Computed values

With DFT (PBEsol), we obtain for TaSiCSn (space group P3m1) (at 5 GPa) a volume of 15.9 Å³ per atom. With r2SCAN meta-GGA, we obtain for SnWO5 (space group I4mm) (at 10 GPa) a volume of 17.0 Å³ per atom.